orthorhombic ordered Mg₀.₅Zn₀.₅O (Pmc2₁), Na substituting for Mg, ordered phase of the alloy / DFT (r2SCAN) / distance from the Na atom to its nearest neighbour, O (charge 0): 2.14 Å / displacement of the Na atom from the lattice site (charge 0): 0.04 Å / distance from the Na atom to its nearest neighbour, O (charge -1): 2.17 Å / displacement of the Na atom from the lattice site (charge -1): 0.01 Å